DFT results

compound, space group, method, result
Sc2GaAs, Cmcm, r2SCAN, imaginary part of the interband dielectric function at 0.5 eV 21; imaginary part of the interband dielectric function at 0.75 eV 9.4; imaginary part of the interband dielectric function at 1 eV 12; imaginary part of the interband dielectric function at 1.25 eV 13; imaginary part of the interband dielectric function at 1.5 eV 15; imaginary part of the interband dielectric function at 2 eV 18
Sn2IrLa2, C2/m, r2SCAN, imaginary part of the interband dielectric function at 3 eV 12; imaginary part of the interband dielectric function at 5 eV 8.8
SnPdPr, Pnma, r2SCAN, imaginary part of the interband dielectric function at 0.5 eV 35; imaginary part of the interband dielectric function at 0.75 eV 21; imaginary part of the interband dielectric function at 1 eV 23; imaginary part of the interband dielectric function at 1.25 eV 24; imaginary part of the interband dielectric function at 1.5 eV 17; imaginary part of the interband dielectric function at 2 eV 13
InZn3Ca2, Cm, r2SCAN, imaginary part of the interband dielectric function at 3 eV 7.7; imaginary part of the interband dielectric function at 5 eV 4.7
Nb9HfBa4O18, P4/mmm, r2SCAN, imaginary part of the interband dielectric function at 3 eV 8.2; imaginary part of the interband dielectric function at 5 eV 5.5
β-PaH3, -, r2SCAN, imaginary part of the interband dielectric function at 0.5 eV 49; imaginary part of the interband dielectric function at 0.75 eV 27; imaginary part of the interband dielectric function at 1 eV 22; imaginary part of the interband dielectric function at 1.25 eV 14; imaginary part of the interband dielectric function at 1.5 eV 11; imaginary part of the interband dielectric function at 2 eV 7.3
Pt2Ru2Ni, I4/mmm, r2SCAN, imaginary part of the interband dielectric function at 3 eV 18; imaginary part of the interband dielectric function at 5 eV 5.7
CoLaP, I4_1md, r2SCAN, imaginary part of the interband dielectric function at 3 eV 11; imaginary part of the interband dielectric function at 5 eV 8.9
In6Zn7, R-3m, r2SCAN, imaginary part of the interband dielectric function at 0.5 eV 232; imaginary part of the interband dielectric function at 0.75 eV 111; imaginary part of the interband dielectric function at 1 eV 67; imaginary part of the interband dielectric function at 1.25 eV 46; imaginary part of the interband dielectric function at 1.5 eV 42; imaginary part of the interband dielectric function at 2 eV 27
CrMo14Nb, P4/mmm, r2SCAN, imaginary part of the interband dielectric function at 3 eV 23; imaginary part of the interband dielectric function at 5 eV 19
CuRh4Ca2Sb3, P-4m2, r2SCAN, imaginary part of the interband dielectric function at 3 eV 8.7; imaginary part of the interband dielectric function at 5 eV 5.8
CaY2Sc, R3m, r2SCAN, imaginary part of the interband dielectric function at 0.5 eV 51; imaginary part of the interband dielectric function at 0.75 eV 45; imaginary part of the interband dielectric function at 1 eV 31; imaginary part of the interband dielectric function at 1.25 eV 25; imaginary part of the interband dielectric function at 1.5 eV 21; imaginary part of the interband dielectric function at 2 eV 16
NiCaSi2, R-3m, r2SCAN, imaginary part of the interband dielectric function at 0.5 eV 7.7; imaginary part of the interband dielectric function at 0.75 eV 12; imaginary part of the interband dielectric function at 1 eV 14; imaginary part of the interband dielectric function at 1.25 eV 14; imaginary part of the interband dielectric function at 1.5 eV 12; imaginary part of the interband dielectric function at 2 eV 10
Pd9Ti2Ca, P4/mmm, r2SCAN, imaginary part of the interband dielectric function at 3 eV 23; imaginary part of the interband dielectric function at 5 eV 6.7
NiSc6Si2, P-62m, r2SCAN, imaginary part of the interband dielectric function at 0.5 eV 46; imaginary part of the interband dielectric function at 0.75 eV 28; imaginary part of the interband dielectric function at 1 eV 35; imaginary part of the interband dielectric function at 1.25 eV 24; imaginary part of the interband dielectric function at 1.5 eV 18; imaginary part of the interband dielectric function at 2 eV 11
SrMg2IrGa, P4/mmm, r2SCAN, imaginary part of the interband dielectric function at 0.5 eV 1.6; imaginary part of the interband dielectric function at 0.75 eV 4.7; imaginary part of the interband dielectric function at 1 eV 7.4; imaginary part of the interband dielectric function at 1.25 eV 6.5; imaginary part of the interband dielectric function at 1.5 eV 9.5; imaginary part of the interband dielectric function at 2 eV 9.5
Y4SbAs2Se, P2/m, r2SCAN+rVV10, imaginary part of the interband dielectric function at 0.5 eV 2.4; imaginary part of the interband dielectric function at 0.75 eV 0.78; imaginary part of the interband dielectric function at 1 eV 0.55; imaginary part of the interband dielectric function at 1.25 eV 1.8; imaginary part of the interband dielectric function at 1.5 eV 3.5; imaginary part of the interband dielectric function at 2 eV 6.1
Ga8RuU2, P4/mmm, r2SCAN, imaginary part of the interband dielectric function at 0.5 eV 47; imaginary part of the interband dielectric function at 0.75 eV 36; imaginary part of the interband dielectric function at 1 eV 43; imaginary part of the interband dielectric function at 1.25 eV 33; imaginary part of the interband dielectric function at 1.5 eV 28; imaginary part of the interband dielectric function at 2 eV 23
IrRu5Ti6, Immm, r2SCAN, imaginary part of the interband dielectric function at 0.5 eV 32; imaginary part of the interband dielectric function at 0.75 eV 30; imaginary part of the interband dielectric function at 1 eV 22; imaginary part of the interband dielectric function at 1.25 eV 19; imaginary part of the interband dielectric function at 1.5 eV 21; imaginary part of the interband dielectric function at 2 eV 37
Sn3PtNi2La3, P-62m, r2SCAN, imaginary part of the interband dielectric function at 0.5 eV 15; imaginary part of the interband dielectric function at 0.75 eV 16; imaginary part of the interband dielectric function at 1 eV 25; imaginary part of the interband dielectric function at 1.25 eV 29; imaginary part of the interband dielectric function at 1.5 eV 30; imaginary part of the interband dielectric function at 2 eV 24
Zr6Ge2B, P-62m, r2SCAN, imaginary part of the interband dielectric function at 0.5 eV 47; imaginary part of the interband dielectric function at 0.75 eV 26; imaginary part of the interband dielectric function at 1 eV 21; imaginary part of the interband dielectric function at 1.25 eV 24; imaginary part of the interband dielectric function at 1.5 eV 30; imaginary part of the interband dielectric function at 2 eV 24
Pt2As, C2/m, r2SCAN, imaginary part of the interband dielectric function at 0.5 eV 69; imaginary part of the interband dielectric function at 0.75 eV 60; imaginary part of the interband dielectric function at 1 eV 43; imaginary part of the interband dielectric function at 1.25 eV 31; imaginary part of the interband dielectric function at 1.5 eV 26; imaginary part of the interband dielectric function at 2 eV 18
HfSbAs, P4/nmm, r2SCAN, imaginary part of the interband dielectric function at 3 eV 18; imaginary part of the interband dielectric function at 5 eV 15
Y3P2Se, I4/mmm, r2SCAN, imaginary part of the interband dielectric function at 0.5 eV 2.3; imaginary part of the interband dielectric function at 0.75 eV 1.7; imaginary part of the interband dielectric function at 1 eV 0.64; imaginary part of the interband dielectric function at 1.25 eV 0.46; imaginary part of the interband dielectric function at 1.5 eV 0.62; imaginary part of the interband dielectric function at 2 eV 3.6